Calculated properties

Within WC, BaCoNi3O8 (space group R-3m) (on the lattice of CaCoNi3O8) is found to have a calculated energy band gap of 0.0 eV.

Within HSE06, Ta2WMo6 (space group C2/m) (uniaxial [001] strain of -2%) is found to have a calculated energy band gap of 0.0 eV.

TaMnNi2 (space group I4/mmm) (with the lattice vectors of TaMnPt2) was studied in r2SCAN, where its calculated energy band gap equals 0.0 eV.

Cd4OS3 (space group Pmn2_1) (uniaxial [100] strain of -3%) was studied in LC-ωPBE, where its calculated energy band gap equals 6.6 eV.

Within optB88-vdW, Hf4TiS5Se5 (space group P3m1) ((0001) plane strained biaxially by +2%) is found to have a calculated energy band gap of 0.2 eV.

Li2CdSiS4 (space group I-42m) was studied in HSE06, where its calculated energy band gap equals 3.7 eV. Measurements on Li2CdSiS4 (orthorhombic, Pmn21) find a band gap of 3.76 eV.

Within LDA, KCaClBr2 (space group Cmcm) is found to have a calculated energy band gap of 4.3 eV.

Within B1WC, Cd2TeSO8 (space group P-4m2) is found to have a calculated energy band gap of 3.8 eV.

IrPtNi2Al4 (space group R-3m) was studied in HISS+SOC, where its calculated energy band gap equals 0.0 eV.

Ta2GaC MAX phase (space group P6_3/mmc) ((0001) plane strained biaxially by -1%) was studied in BLYP, where its calculated energy band gap equals 0.0 eV.

Ni2Al3 (space group I4/mmm) was studied in rMS-RPBEl, where its calculated energy band gap equals 0.0 eV.

ZrNbFe2P2 (space group Pmn2_1) (under +4.5% shear between [001] and [010]) was studied in PBEsol+DMFT, where its calculated energy band gap equals 0.0 eV.

Within rVV10, C12H18As2O5 (space group P1) (at p = 1.5 GPa) is found to have a calculated energy band gap of 0.7 eV.

Within LDA, PtZn2Ge (space group P6_3/mmc) ((0001) plane strained biaxially by -3%) is found to have a calculated energy band gap of 0.0 eV.

Within HSE06, Cu2ZnSiSe4 (space group Pmn21) is found to have a calculated energy band gap of 1.7 eV. As measured, it has a band gap of 2.2 eV (orthorhombic, wurtzite-derived).

B2NP (space group Pmma) was studied in r²SCAN+D3(BJ), where its calculated energy band gap equals 0.4 eV.

Within evGW0@r²SCAN, GeBi2Sb2S7 (space group P-3m1) is found to have a calculated energy band gap of 0.7 eV.

Within BEEF-vdW, Ca2Au2Cu3 (space group C2/m) (uniaxial [001] strain of -2.4%) is found to have a calculated energy band gap of 0.0 eV.

Within PBEsol, YZnIn (space group Imm2) is found to have a calculated energy band gap of 0.0 eV.

Within PBEsol, Ca2BiI (space group R-3m) (with the lattice vectors of Sr2BiI) is found to have a calculated energy band gap of 1.1 eV.

Within r²SCAN+D4, C6H18AlCl3N2 (space group Pnma) is found to have a calculated energy band gap of 6.6 eV.

PdSi (space group F-43m) was studied in HISS, where its calculated energy band gap equals 0.0 eV. Experimentally, PdSi (B31, Pnma) has a band gap of 0 eV (a metal, no gap).

Within HSE06, Pt2Ge3 (space group P-3m1) is found to have a calculated energy band gap of 0.0 eV.

Within PBEsol, MnBPb (space group P2_1/m) (udud magnetic order) is found to have a calculated energy band gap of 0.0 eV.